First-principles data

At the r2SCAN+rVV10 level, the (101̄4) surface plane of NaSmTe₂ (No. 166) (remark: 4f levels left out) shows a valence band maximum below the vacuum level of 5.09 eV. At the r2SCAN level, the (001) surface of Bi3VO7 (P-1) shows a valence band maximum below the vacuum level of 6.20 eV. At the r2SCAN+rVV10 level, the (010) surface of CdAlSbTe (Pca21) shows a valence band maximum below the vacuum level of 5.09 eV. According to r2SCAN+rVV10, the (011) surface of SrYCuTe3 (Cmcm) has a valence band maximum below the vacuum level of 4.86 eV. At the r2SCAN+rVV10 level, the (102) surface plane of Zn₄Te₃Se (No. 121) shows a valence band maximum below the vacuum level of 5.52 eV. According to r2SCAN, the (110) surface plane of KAgBiCl₅ (No. 15) has a valence band maximum below the vacuum level of 6.39 eV. At the r2SCAN+rVV10 level, the (112̄0) surface plane of HgGaSbTe (No. 160) shows a valence band maximum below the vacuum level of 4.91 eV. At the r2SCAN level, the (100) surface plane of BeCdGe₂As₄ (No. 82) shows a valence band maximum below the vacuum level of 5.02 eV. At the r2SCAN level, the (112) surface plane of yttrium vanadate (No. 63) shows a valence band maximum below the vacuum level of 7.13 eV. According to r2SCAN, the (001) surface plane of CuAu-ordered copper indium ditelluride has a valence band maximum below the vacuum level of 4.80 eV. According to r2SCAN, the (001) surface of LiZnAs (P4/nmm) has a valence band maximum below the vacuum level of 3.38 eV. According to r2SCAN, the (110) surface plane of Mn₂Ti₃O₈ (No. 212) has a valence band maximum below the vacuum level of 6.11 eV. According to r2SCAN, the (0001) surface of BaMg2N2 (P-3m1) has a valence band maximum below the vacuum level of 1.68 eV. At the r2SCAN level, the (010) surface plane of β-dibarium titanate shows a valence band maximum below the vacuum level of 4.54 eV. At the r2SCAN level, the (001) surface plane of NaNdO₂ (No. 141) (remark: 4f levels left out) shows a valence band maximum below the vacuum level of 3.76 eV. At the r2SCAN level, the (110) surface of Zn4B6O13 (I-43m) shows a valence band maximum below the vacuum level of 6.17 eV.